Simulation summary

La2Cu3Ga (Pmm2) by DFT (r2SCAN) -> principal EFG component V_zz at the Ga site 9.56 ×10²¹ V/m², gallium electric field gradient (EFG) asymmetry parameter 0.30, Ga quadrupolar coupling constant C_Q (absolute value) 39.5 MHz, highest pure quadrupole resonance frequency of gallium 20.1 MHz
C17H20ClN (P2_1) by r²SCAN + SOC -> spin-orbit-induced spin splitting in the valence band 0.00 meV, conduction-band spin splitting 0.00 meV
VIrP (Pnma) by DFT (r2SCAN) -> electron occupation of the 3d subshell per vanadium atom 4.0, normalized first moment of the occupied V 3d projected density of states about the VBM -1.85 eV, electron occupation of the 5d subshell per iridium atom 7.9, normalized first moment of the occupied Ir 5d projected density of states about the VBM -4.11 eV, electron occupation of the 3p subshell per phosphorus atom 3.6, normalized first moment of the occupied P 3p projected density of states about the VBM -5.94 eV
Rb2LaScSe4 (P2/m) by r²SCAN+rVV10 -> electron occupation of the 4p subshell per rubidium atom 6.0, normalized first moment of the occupied Rb 4p projected density of states about the VBM -10.58 eV, electron occupation of the 5d subshell per lanthanum atom 1.8, electron occupation of the 4f subshell per lanthanum atom 0.2, normalized first moment of the occupied La 4f projected density of states about the VBM -0.87 eV, electron occupation of the 3d subshell per scandium atom 1.5
SrAg2SiF8 (P2/m) by DFT (r2SCAN) -> Pugh's ratio B/G 3.27, longitudinal speed of sound 3.83 km/s, v_t 1.79 km/s, mean acoustic wave velocity 2.01 km/s, Θ_D 247 K, κ_min 0.70 W m⁻¹ K⁻¹
K2Mn3S4 (P2/c) by r²SCAN shifted to the HSE06 gap -> long-wavelength limit of the optical refractive index n_∞ 2.10, ε_∞ 4.41, real part of the complex refractive index at 589 nm 2.19, Δn (long-wavelength limit) 0.098, Δn(589 nm) 0.121, V_d 16
ZrNiBi (Pmma) by r²SCAN+rVV10 -> shortest Ni–Ni bond length 2.44 Å, Zr–Ni nearest-neighbor distance 2.67 Å, Ni–Bi nearest-neighbor distance 2.72 Å
BiSc6Se3 (P2_1/m) by DFT (r2SCAN) -> Sc–Se nearest-neighbor distance 2.59 Å, Bi–Sc nearest-neighbor distance 2.96 Å
Ba4SrCa3 (Pmn21) by DFT (r2SCAN) -> magnetic moment at the Sr site -0.03 Bohr magnetons
PdC10N2H10I2 (C2/m) by r²SCAN+rVV10 -> pressure coefficient of the band gap dE_g/dP -250 meV/GPa, computed bandgap volume deformation potential α_V 2.20 eV, computed volume deformation potential of the minimum direct band gap 2.19 eV, bulk modulus of elasticity 8.8 GPa
CsPbTbCl6 (P312) by r²SCAN+rVV10 (remark: 4f levels left out) -> E_hull 62 meV per atom, density 3.59 g/cm^3, ΔE_f with SOC -2.169 eV/atom
C11H15ClN4 (P2_1) by r²SCAN+rVV10 -> C11 16.4 GPa, C12 12.4 GPa, C13 7.7 GPa, C22 20.6 GPa, C23 10.1 GPa, C33 23.1 GPa